{"compound": "amorphous Ga2O3", "system": "Ga atom (bonded to 4 O; 3.69 Å from the defect) at an O vacancy (charge +2; the missing O was bonded to 3 Ga; nearest metals Ga at 2.1 Å, Ga at 2.4 Å, Ga at 3.0 Å, Ga at 3.2 Å and Ga at 3.5 Å)", "method": "HSE06 on r²SCAN geometries", "remark": "such values missed their lab check; a learned potential made the glass; the structure isn't a minimum in HSE06; includes a lasting rearrangement of the glass; the sign means little, as η is near 1", "C_Q(⁷¹Ga) [MHz]": -16.0}
{"compound": "amorphous indium gallium oxide with an atomic In:Ga ratio of 2:1", "system": "In atom (neighbours O at 2.09, 2.09, 2.13, 2.20, 2.37 and 2.38 Å; nearest metal Ga at 3.25 Å; 2.84 Å from the defect) at interstitial H (charge 0; as H on metal; nearest metals In at 2.1 Å, Ga at 2.7 Å, In at 2.8 Å, In at 3.2 Å and Ga at 3.2 Å)", "method": "LAK on r²SCAN geometries", "remark": "a learned potential made the glass; the structure isn't a minimum in HSE06; the isotropic part lacks core polarization; this form is never the stable one in HSE06", "¹¹⁵In hyperfine tensor average (Axx + Ayy + Azz)/3 [MHz]": -54.5, "principal ¹¹⁵In hyperfine coupling constant of least magnitude [MHz]": -49.6, "second-strongest principal hyperfine coupling to the indium-115 nucleus [MHz]": -56.4, "¹¹⁵In HFCC (largest-magnitude principal component) [MHz]": -57.6}
{"compound": "TiO2(110) (rutile, chlorinated, terminal Cl: 2.6 nm⁻², bridging Cl: 2.6 nm⁻²)", "system": "etch step *TiCl + HCl(g) → *TiCl-Cl + H (on 1 O) (HCl splitting its H-Cl bond), 1.15 nm² cell", "method": "r²SCAN+rVV10", "remark": "not checked against measurements; includes the strain of a crowded layer; other bonds change too; sensitive to the slab's thickness; the product isn't quite the equation's", "ΔE_rxn (separated reactants → product) [eV]": -1.07}
{"compound": "second transition state for cleavage of the Si-N bond in the silicon nitride cluster model Si(NH2)3-NH2 by aqueous NH2O⁻", "system": "3 further explicit waters, etchant at 1 mol/L, associative path; at this point: H transfer", "method": "ωB97M-V/SMD//B3LYP-D4", "Wiberg bond order (WBO) of the silicon–nitrogen bond to the leaving group": 0.51, "IAO-derived charge of the silicon center [e]": 1.70, "leaving-nitrogen IAO charge [e]": -0.90}
{"compound": "deprotonation of [Si(C6H5O2)(OH)3] to [Si(C6H4O2)(OH)3]⁻ and H⁺ in aqueous solution", "system": "ligand, in any protonation state: catecholate", "method": "ωB97M-V/SMD//B3LYP-D4 with no outer waters and a literature proton hydration energy", "remark": "this method missed its lab check; the method's mean absolute error on like measurements is 4.1 log units", "pKa (25 °C)": 3.1, "standard Gibbs free energy change for the reaction at 25 °C [kJ mol⁻¹]": 17.9}
{"compound": "wurtzite AlN doped with 33.3% Gd on the cation sites", "system": "(0001) film at 0% biaxial strain, one quasi-random Al32Gd16N48 cell, single domain", "method": "r2SCAN", "remark": "not checked against measurements", "piezoelectric tensor component e33 [C/m²]": 1.75, "piezoelectric tensor component e31 [C/m²]": -0.75, "piezoelectric tensor component e15 [C/m²]": -0.44, "thin-film piezoelectric stress constant e31,f (clamped) [C/m²]": -1.61}
{"compound": "SiO2/GaN system (polar GaN orientations)", "system": "interstitial H (charge -1; 5.2 Å into the GaN from the interface at the Ga face (0001) of GaN; nearest its centre are H at 0.0 Å, Ga at 1.8 Å and Ga at 1.8 Å) in a stack", "method": "PBEsol on HSE06 geometries", "remark": "atoms' shifts narrowly missed their lab check; one small model of the interface", "defect-induced initial-state Ga 2p CLS of a single atom at 3.7 Å from the centre of the defect [eV]": -0.40, "defect-induced initial-state Ga 2p binding-energy shift averaged over 3 atoms 3.8 Å from the defect center [eV]": -0.40}
{"compound": "Ce-substituted Pca2₁ ZrO2, 6.25% of cation sites", "system": "(111) film at -3% biaxial strain, one quasi-random Zr30Ce2O64 cell, uniform polarization reversal with the polar and spacer layers swapping roles", "method": "r2SCAN", "remark": "not checked against measurements", "energy barrier to polarisation reversal, ΔEb [meV per formula unit]": 7.8, "energy of the switched state relative to the initial state, with the dopant sites unchanged [meV per formula unit]": 0.0, "½ΔP on switching, c-axis component [μC/cm2]": 52.3}
{"compound": "low-density a-InGaZnO4 (ρ = 4.75 g/cm³)", "system": "In atom (bonded to 5 O; 3.50 Å from the defect) at interstitial H (charge -1; as a hydroxyl; nearest metals Zn at 2.5 Å, In at 2.6 Å, Zn at 2.6 Å, In at 3.0 Å and Zn at 3.0 Å)", "method": "r2SCAN", "remark": "not checked against measurements; a learned potential made the glass; it may ionize in a larger cell; metals trap two of the electrons, and in HSE06 such forms are almost never as stable as charge +1; without the cell's charged background, about 0.2 eV higher per unit of positive charge; with the core hole its sign may differ", "initial-state In 1s core-level binding energy shift relative to the In average in the defect-free film [eV]": 0.23, "defect-induced initial-state shift in the In 1s binding energy of the same atom [eV]": 0.07}
{"compound": "aqueous oxidation of the Ge-Si bond of GeH-Si at a corner of a ten-atom cage cut from silicon and capped with H, as on a (111) face, with Si elsewhere (a cluster model of SiGe) by H2O2", "system": "3 further explicit waters, etchant at 1 mol/L, multistep oxidation", "method": "ωB97M-V/C-PCM//B3LYP-D4", "remark": "this method missed its lab check", "Gibbs energy change ΔG for forming the prereaction complex from the separated reactants at 25 °C [kJ mol⁻¹]": 38.0, "ΔG(INT) vs. separated reactants (bond intact, 25 °C) [kJ mol⁻¹]": 106.2, "Gibbs energy of the second transition state relative to the separated reactants (Ge-O forms, Ge-Si breaks, O-O breaks and 2 H transfers, 25 °C) [kJ/mol]": 137.3, "free energy of the product complex with respect to the isolated reactants at 25 °C [kJ mol⁻¹]": -369.5}
{"compound": "reaction AsH(OH)(g) + e⁻ → As(OH)⁺(g) + H(g) + 2e⁻", "method": "ωB97M-V//ωB97X-D3(BJ)", "remark": "not checked against measurements", "Eth (thermochemical, 0 K) [eV]": 11.14}
{"compound": "aqueous cleavage of the Ga-O bond of [Ga(OH)3-OSi(OH)3]⁻ (a cluster model of a silicate of Ga) by H2O2 (keeping its O-O bond)", "system": "3 further explicit waters, etchant at 1 mol/L, a path on which the metal first binds the new group", "method": "r²SCAN-D4/SMD//B3LYP-D4", "remark": "this method missed its lab check; includes the metal's uptake of water; the metal may hold too few waters; forms with a further bridge, which can be much lower, were left out", "Gibbs energy change ΔG for forming the prereaction complex from the separated reactants at 25 °C [kJ mol⁻¹]": -12.4, "Gibbs free energy difference ΔG at 25 °C of transition state 1 (Ga-O formation accompanied by H transfer) with respect to the sum of the isolated reactants [kJ mol⁻¹]": 40.6, "Gibbs energy change at 25 °C from the separated reactants to the first intermediate (bond uncleaved, metal bearing a new group other than water) [kJ mol⁻¹]": -6.7, "ΔG(TS2, 2 H transfers) vs. separated reactants at 25 °C [kJ mol⁻¹]": 37.0, "Gibbs free energy change at 25 °C from the separated reactants to the second intermediate, with the bond intact and a new non-water ligand on the metal center [kJ mol⁻¹]": 21.6, "ΔG(TS3, Ga–O cleavage) vs. separated reactants at 25 °C [kJ mol⁻¹]": 29.1}
{"compound": "O vacancy in an m-HfO2(010) stack contacted on both sides by TiN(001) electrodes", "system": "2.2 Å from the electrode's outer plane at interface 2, at a site bonded to 4 Hf + 1 Ti, 9.4×10¹³ per cm²", "method": "LAK", "remark": "one site in one model; only its sign was checked against measurements", "electron injection barrier shift (positive = EWF increase) [eV]": 0.05}
{"compound": "bare Rh(111)", "system": "surface Rh atom (bonded to H and 9 Rh, and to Si of the adsorbate; 0.1 Å above the adsorbate-free surface's top heavy atom; one of 3 alike) beside reacted SiH3(NMe2) (split into C2H6NSi (on Rh) and 3 × H (on Rh)), coverage 1.01 per nm²", "method": "RPBE ΔSCF on r²SCAN+rVV10 geometries", "remark": "its lab check passed, but had no case like this; other products may be lower", "Rh 3d5/2 binding energy (referenced to the Fermi level, calibrated to one measured line) [eV]": 307.03, "Rh 3d5/2 BE shift from the substrate signal [eV]": -0.19}
{"compound": "alpha-aluminum oxide", "space_group": "R-3c, no. 167", "system": "C_Al-C_Al pair, charge -4, C1 symmetry, local vibrational mode: the 3rd highest of 5, mainly a stretch of O-C", "method": "RPBE at r²SCAN's lattice", "remark": "its lab check passed, but had no case like this", "harmonic vibrational frequency [1/cm]": 1129}
{"compound": "Ir(111), with a quarter layer of O in fcc hollows (2×2)", "system": "C atom (bonded to O and Mo, and to O of the surface) of intact adsorbed Mo(CO)6, coverage 0.98 per nm²", "method": "RPBE ΔSCF on r²SCAN+rVV10 geometries", "remark": "not checked against measurements; partly dissociated, with a bond stretched by over 18%; at best metastable, as a reacted form is lower; a bond of the surface opens", "C 1s core-level shift (work function of the adsorbate-free surface added) with respect to C bound to O and Mo in gaseous molybdenum hexacarbonyl [eV]": -0.94}
{"compound": "(101)-oriented α-cristobalite SiO2 with a single-silanol surface concentration of 4.9 × 10¹⁴ cm⁻²", "system": "O atom (in C6H20Hf2N3O3; bonded to H and Hf; accepting an H bond from O) of the adsorbed product of the step Hf-O-H* + Hf(NMe2)4 → Hf-O-Hf(NMe2)3* + HNMe2 (earlier: HfCl4 binds at O-H and loses Cl as HCl, then H2O replaces the grafted group's Cl with OH, releasing HCl (three times)), coverage 0.61 per nm²", "method": "PBEsol ΔSCF on r²SCAN+rVV10 geometries", "remark": "not checked against measurements; the product may have lower forms", "O 1s CLS relative to O coordinated to 2 H in an isolated H2O molecule [eV]": -1.98}
{"compound": "free-electron attachment to gas-phase Si(NH3) producing the atomic silicon anion and neutral NH3", "method": "CCSD(T)//ωB97X-D3(BJ)", "remark": "not checked against measurements", "Eth (thermochemical, 0 K) [eV]": -0.49}
{"compound": "amorphous In-Ga-Zn oxide (In:Ga:Zn = 4:2:3)", "system": "Zn atom (bonded to 4 O at 1.93 to 2.02 Å), defect-free, quenched sample 6", "method": "HSE06 on r²SCAN geometries", "remark": "such values missed their lab check; a learned potential made the glass; the sign means little, as η is near 1", "nuclear quadrupole coupling constant C_Q of ⁶⁷Zn [MHz]": -14.5}
{"compound": "dissociation of adsorbed RuCl4 into adsorbed RuCl3 and Cl on Ru(0001)", "method": "r²SCAN+rVV10//rev-vdW-DF2", "remark": "the same calculation in rev-vdW-DF2 missed its lab check; may be bound too weakly, as this method favours another spin; it probably has a faster way to split; further bonds break past the saddle", "transition-state energy relative to the adsorbed reactant [eV]": 0.30, "transition-state energy referenced to the vapor-phase reactant [eV]": -6.44}
{"compound": "gaseous Mo(PhEt)2", "system": "10 Pa in 100 Pa of N2, PhEt: ethylbenzene", "method": "unimolecular rate theory on r²SCAN-D4//PBE0-D3(BJ)", "remark": "the same calculation in ωB97M-V missed its lab check on main-group rates", "common logarithm of the upper bound to the total one-step unimolecular thermal decomposition rate in s⁻¹ at 100 °C": -19.8, "common logarithm of the upper bound to the total one-step unimolecular thermal decomposition rate in s⁻¹ at 200 °C": -11.4, "common logarithm of the upper bound to the total one-step unimolecular thermal decomposition rate in s⁻¹ at 300 °C": -5.9, "common logarithm of the upper bound to the total one-step unimolecular thermal decomposition rate in s⁻¹ at 400 °C": -2.1, "conservative (lower-bound) decomposition temperature, total one-step unimolecular rate of 0.01 s⁻¹ [°C]": 405}
{"compound": "the gas-phase ion-pair formation e⁻ + FNO2 → FNO⁺ (as loosely held pieces) + O⁻ + e⁻", "method": "ωB97M-V//ωB97X-D3(BJ)", "remark": "not checked against measurements", "Eth (thermochemical, 0 K) [eV]": 13.25}
{"compound": "amorphous indium zinc oxide with an atomic In:Zn ratio of 5:1", "system": "O atom (bonded to 3 In; 3.52 Å from the defect) at interstitial H (charge -1; as H on metal; nearest metals In at 1.9 Å, In at 2.0 Å, In at 2.7 Å, In at 2.9 Å and In at 3.4 Å)", "method": "r2SCAN", "remark": "such values missed their lab check; a learned potential made the glass; usually not the lowest form at this charge; includes a lasting rearrangement of the glass", "C_Q (e²qQ/h) of ¹⁷O [MHz]": 3.33, "electric field gradient asymmetry parameter": 0.42}
{"compound": "clean amorphous HfO2 surface", "system": "etch step *OH + *OH → *O + H2O(g) (H2O forming from OH and a neighbouring OH; once the site has reacted with 2 HCl), 1.19 nm² cell", "method": "RPBE//r²SCAN+rVV10", "remark": "not checked against measurements; one patch of a glass that a learned potential made; other bonds change too; the initial surface may have a lower form", "reaction energy to separated products at the most favourable site found [eV]": 0.56}
{"compound": "LiRuIn2", "space_group": "Fm-3m", "system": "r2SCAN structure", "method": "PBEsol + Boltzmann transport with a constant mean free path", "remark": "not checked against measurements", "[ρ(B) − ρ(0)]/ρ(0) (orbital, B ⊥ J, mean of three axes, Bλ = 100 T nm) [%]": 0.40, "[ρ(B) − ρ(0)]/ρ(0) (orbital, B ⊥ J, mean of three axes, Bλ = 1000 T nm) [%]": 16, "ordinary (orbital) longitudinal magnetoresistance averaged over three axes at a field–mean-free-path product of 100 T nm [%]": 0.23, "ordinary (orbital) longitudinal magnetoresistance averaged over three axes at a field–mean-free-path product of 1000 T nm [%]": 7.9}
{"compound": "baddeleyite (zirconium dioxide)", "system": "Fe_Zr", "method": "HSE06", "remark": "a further charge may be stable; this method missed its lab check", "most positive thermodynamically stable charge state [e]": 2, "minimum stable charge state [e]": -2}
{"compound": "amorphous In-Ga oxide (In:Ga = 3:1)", "system": "O atom (bonded to 3 In and 1 Ga; 3.85 Å from the defect) at interstitial H (charge -1; as H on metal; nearest metals Ga at 1.5 Å, Ga at 3.0 Å, In at 3.0 Å, Ga at 3.1 Å and Ga at 3.2 Å)", "method": "r2SCAN", "remark": "such values missed their lab check; a learned potential made the glass; usually not the lowest form at this charge", "C_Q (e²qQ/h) of ¹⁷O [MHz]": -2.02, "electric field gradient asymmetry parameter": 0.45}
{"compound": "As in place of one Mo atom 2.4 Å below the Si-terminated Mo3Si(110) surface", "method": "rev-vdW-DF2", "height of As relative to the top atomic plane of the clean surface [angstrom]": -2.59, "off-site relaxation distance of arsenic [angstrom]": 0.29, "nearest As–Mo separation [angstrom]": 2.43, "nearest As–Si separation [angstrom]": 2.52, "QTAIM charge of As [e]": -0.50, "largest host-lattice atomic displacement u_max [angstrom]": 0.18}
{"compound": "a-InGaZnO (In:Ga:Zn = 1:1:4)", "system": "O atom (bonded to 1 In and 3 Zn at 1.97 to 2.12 Å), defect-free, quenched sample 3", "method": "HSE06 on r²SCAN geometries", "remark": "such values missed their lab check; a learned potential made the glass", "C_Q (e²qQ/h) of ¹⁷O [MHz]": 2.27}
{"compound": "otherwise H-saturated Si(001)(2×1) containing rebonded SB steps", "system": "reaction GeH3CH3(g) → GeH2CH3* + H* (dissociative adsorption) at two neighbouring rebonded atoms at a step's foot (bare Si and bare Si), 4.73 nm² cell", "method": "transition-state theory on r²SCAN+rVV10", "remark": "this method missed its lab check on barriers", "base-10 logarithm of the per-site rate (s⁻¹, per free site) of barrier crossing from the gas at 1 Torr and 400 °C": 3.7, "base-10 logarithm of the per-site rate (s⁻¹, per free site) of barrier crossing from the gas at 1 Torr and 600 °C": 3.4, "base-10 logarithm of the per-site rate (s⁻¹, per free site) of barrier crossing from the gas at 1 Torr and 800 °C": 3.2, "base-10 logarithm of the per-site rate (s⁻¹, per free site) of barrier crossing from the gas at 1 Torr and 1000 °C": 3.1, "log10 of the rate constant in s⁻¹ from the adsorbed state at 400 °C": 11.8, "log10 of the rate constant in s⁻¹ from the adsorbed state at 600 °C": 11.9}
{"compound": "Ca1 Cd1 Pt1", "space_group": "Pnma, no. 62", "system": "r2SCAN structure, axes b < a < c", "method": "PBEsol", "ballistic-limit conductance per cross-sectional area, current crossing the (001) plane [×10¹⁵ S/m²]": 0.433, "ballistic-limit conductance per cross-sectional area, current crossing the (100) plane [×10¹⁵ S/m²]": 0.391, "ballistic-limit conductance per cross-sectional area, current crossing the (010) plane [×10¹⁵ S/m²]": 0.403, "ballistic-limit conductance per cross-sectional area, current crossing the (110) plane [×10¹⁵ S/m²]": 0.433, "ballistic-limit conductance per cross-sectional area, current crossing the (101) plane [×10¹⁵ S/m²]": 0.402, "ballistic-limit conductance per cross-sectional area, current crossing the (011) plane [×10¹⁵ S/m²]": 0.432}
{"compound": "gas-phase reaction Si(OiPr)4 + H2S → Si(OiPr)3(SH) + iPrOH", "method": "r²SCAN-D4//PBE0-D3(BJ)", "remark": "not checked against measurements", "heat of reaction at 298 K (ΔH, negative if exothermic) [kJ mol⁻¹]": 58.6}